Calculations on Mg3ZnSn2O8 (space group R-3m) with r2SCAN meta-GGA yield a lowest optical phonon frequency at Γ (imaginary shown as negative) of 147.4 cm-1, a ⟨ε∞⟩ of 3.797 and a zero-frequency electronic refractive index (directional average) of 1.948.

With r2SCAN meta-GGA, we obtain for Ba3HfZr2O9 (space group P-3m1) (+2.25% shear strain between [0001] and [11-20]) a lowest optical phonon frequency at Γ (imaginary shown as negative) of 87.19 cm-1.

Calculations on CaAgSbO4 (space group I-4) (in the CaAgAsO4 lattice) with DFT (PBEsol) yield a lowest optical phonon frequency at Γ (imaginary shown as negative) of 41.98 cm-1.

Calculations on InAl3P4 (space group Pmm2) with DFT (PBEsol) yield a lowest optical phonon frequency at Γ (imaginary shown as negative) of 78.54 cm-1, a directionally averaged lattice thermal conductivity κL at 300 K of 26.57 W/(m·K) and an average lattice thermal conductivity of the isotopically pure crystal at 300 K of 26.61 W/(m·K).